Simulation summary

Task: estimate the LAK on r2SCAN geometries result for an O atom (neighbours Ga at 1.83 Å (which has 3 O), Ga at 1.98 Å (5 O), Ga at 2.07 Å (5 O); 2.87 Å from the defect) at an O vacancy (charge 0; the missing O was bonded to 2 Ga and 1 Zn; nearest metals Ga at 1.5 Å, Ga at 1.6 Å, Zn at 1.6 Å, Zn at 3.7 Å and Ga at 3.8 Å) in a-GaZnO (Ga:Zn = 2:1) (remark: such values missed their lab check; a learned potential made the glass).
Answer: quadrupole coupling C_Q of ¹⁷O 3.41 MHz and field-gradient asymmetry η 0.53

Task: estimate the r2SCAN with semicore states result for an O atom (bonded to 3 In and 1 Zn at 1.97 to 2.17 Å) in amorphous indium gallium zinc oxide with an atomic ratio of In:Ga:Zn = 4:1:1 (pristine, quenched model 6) (remark: such values missed their lab check; a learned potential made the glass).
Answer: quadrupole coupling C_Q of ¹⁷O 1.98 MHz

Task: estimate the HSE06 on r2SCAN geometries result for an O atom (bonded to 1 Ga and 2 Zn; 3.92 Å from the defect) at an O vacancy holding two H (charge 0; as two H on metals; the missing O was bonded to 3 In and 1 Ga; nearest metals Ga at 1.9 Å, In at 2.3 Å, In at 2.4 Å, In at 2.8 Å and Zn at 3.3 Å) in low-density non-crystalline InGaZnO<sub>4</sub> (mass density 5.53 g/cm³) (remark: such values missed their lab check; a learned potential made the glass; includes a lasting rearrangement of the glass).
Answer: quadrupole coupling C_Q of ¹⁷O 4.63 MHz

Task: estimate the r2SCAN meta-GGA result for an O atom (bonded to 1 In and 2 Ga; 2.38 Å from the defect) at interstitial H (charge -1; as a hydroxyl; nearest metals In at 2.6 Å, Ga at 2.6 Å, In at 2.6 Å, In at 2.6 Å and Ga at 2.9 Å) in amorphous In-Ga-Zn oxide (In:Ga:Zn = 3:2:1) (remark: such values missed their lab check; a learned potential made the glass; it may ionize in a larger cell; metals trap two of the electrons, and in HSE06 such forms are almost never as stable as charge +1).
Answer: quadrupole coupling C_Q of ¹⁷O 4.00 MHz and field-gradient asymmetry η 0.51

Q: What does r2SCAN meta-GGA give for an O atom (bonded to 1 Ga and 3 Zn; 2.48 Å from the defect) at interstitial H (charge -1; as H on metal; nearest metals Zn at 1.5 Å, Zn at 2.0 Å, Zn at 2.7 Å, Zn at 2.8 Å and Zn at 3.0 Å) in a-GaZnO (Ga:Zn = 1:5) (remark: such values missed their lab check; a learned potential made the glass; usually not the lowest form at this charge)?
A: The quadrupole coupling C_Q of ¹⁷O is 1.00 MHz and the field-gradient asymmetry η is 0.73.

Q: What does r2SCAN meta-GGA give for an O atom (bonded to 2 In and 2 Zn; 2.77 Å from the defect) at interstitial H (charge +1; as a hydroxyl; nearest metals Ga at 2.4 Å, Ga at 2.5 Å, In at 2.6 Å, Ga at 2.7 Å and In at 3.0 Å) in amorphous In-Ga-Zn oxide (In:Ga:Zn = 1:2:1) (remark: such values missed their lab check; a learned potential made the glass)?
A: The quadrupole coupling C_Q of ¹⁷O is -2.16 MHz and the field-gradient asymmetry η is 0.41.

Q: What does r2SCAN meta-GGA give for an O atom (bonded to 3 Ga; 3.91 Å from the defect) at interstitial H (charge -1; as H on metal; nearest metals Ga at 1.5 Å, In at 2.5 Å, Ga at 2.8 Å, Ga at 2.9 Å and Ga at 3.2 Å) in a-InGaO (In:Ga = 1:5) (remark: such values missed their lab check; a learned potential made the glass; usually not the lowest form at this charge)?
A: The quadrupole coupling C_Q of ¹⁷O is 6.51 MHz and the field-gradient asymmetry η is 0.54.

Task: estimate the HSE06 on r2SCAN geometries result for an O atom (bonded to 2 Ga; 3.69 Å from the defect) at an O vacancy (charge 0; the missing O was bonded to 3 Ga; nearest metals Ga at 2.1 Å, Ga at 2.1 Å, Ga at 2.3 Å, Ga at 3.0 Å and Ga at 3.2 Å) in Ga<sub>2</sub>O<sub>3</sub> (amorphous) (remark: such values missed their lab check; a learned potential made the glass).
Answer: quadrupole coupling C_Q of ¹⁷O 5.80 MHz

Task: estimate the LAK on r2SCAN geometries result for an O atom (bonded to 1 In and 3 Zn; 3.51 Å from the defect) at interstitial H (charge +1; as a hydroxyl; nearest metals Zn at 2.4 Å, Zn at 2.4 Å, Zn at 2.6 Å, Zn at 2.6 Å and In at 2.6 Å) in a-InZnO (In:Zn = 1:3) (remark: such values missed their lab check; a learned potential made the glass).
Answer: quadrupole coupling C_Q of ¹⁷O 2.16 MHz

Q: What does HSE06 on r2SCAN geometries give for an O atom (bonded to 1 In, 1 Ga and 1 Zn; 2.97 Å from the defect) at an O vacancy holding two H (charge 0; as two H on metals; the missing O was bonded to 1 In, 1 Ga and 2 Zn; nearest metals Zn at 1.9 Å, Zn at 2.0 Å, In at 2.2 Å, Ga at 2.3 Å and Ga at 3.6 Å) in amorphous indium gallium zinc oxide with an atomic ratio of In:Ga:Zn = 1:4:1 (remark: such values missed their lab check; a learned potential made the glass; includes a lasting rearrangement of the glass)?
A: The quadrupole coupling C_Q of ¹⁷O is 5.46 MHz.

Task: estimate the r2SCAN with semicore states result for an O atom (bonded to 1 In and 2 Ga at 1.85 to 2.08 Å) in a-InGaO (In:Ga = 2:1) (pristine, quenched model 5) (remark: such values missed their lab check; a learned potential made the glass).
Answer: quadrupole coupling C_Q of ¹⁷O 4.41 MHz

Task: estimate the r2SCAN with semicore states result for an O atom (bonded to 4 In at 2.14 to 2.21 Å) in amorphous In-Ga-Zn oxide (In:Ga:Zn = 2:1:1) (defect-free, quenched sample 8) (remark: such values missed their lab check; a learned potential made the glass).
Answer: quadrupole coupling C_Q of ¹⁷O 1.27 MHz

Task: estimate the r2SCAN meta-GGA result for an O atom (bonded to 1 In and 3 Zn; 3.08 Å from the defect) at an O vacancy (charge +2; the missing O was bonded to 2 In and 2 Zn; nearest metals Zn at 2.1 Å, In at 2.2 Å, In at 2.3 Å, Zn at 2.4 Å and Zn at 3.2 Å) in amorphous indium gallium zinc oxide with an atomic ratio of In:Ga:Zn = 5:1:6 (remark: such values missed their lab check; a learned potential made the glass; the sign means little, as η is near 1).
Answer: quadrupole coupling C_Q of ¹⁷O -1.64 MHz and field-gradient asymmetry η 1

Q: What does r2SCAN meta-GGA give for an O atom (bonded to 4 In; 2.87 Å from the defect) at an O vacancy holding one H (charge +1; as H on metal; the missing O was bonded to 4 In; nearest metals In at 1.9 Å, In at 2.2 Å, In at 2.2 Å, In at 2.7 Å and In at 3.4 Å) in In<sub>2</sub>O<sub>3</sub> (amorphous) (remark: such values missed their lab check; a learned potential made the glass; the sign means little, as η is near 1)?
A: The quadrupole coupling C_Q of ¹⁷O is -1.87 MHz and the field-gradient asymmetry η is 0.90.

Task: estimate the r2SCAN with semicore states result for an O atom (bonded to 1 In and 2 Ga at 1.97 to 2.12 Å) in amorphous In-Ga oxide (In:Ga = 1:2) (defect-free, quenched sample 4) (remark: such values missed their lab check; a learned potential made the glass).
Answer: quadrupole coupling C_Q of ¹⁷O 5.05 MHz

Q: What does r2SCAN with semicore states give for an O atom (bonded to 1 In and 3 Zn at 1.99 to 2.15 Å) in a-InZnO (In:Zn = 2:1) (pristine, quenched model 5) (remark: such values missed their lab check; a learned potential made the glass)?
A: The quadrupole coupling C_Q of ¹⁷O is -3.19 MHz.